Calculated properties

Formula & Theory & Remark & Ideal work of separation (W$_{sep}$) [J/m2] \\
\hline
hexagonal NiAs (10-11)/orthorhombic InS (100) interface & r2SCAN+rVV10 & this method failed a lab check: work of separation & 0.54 \\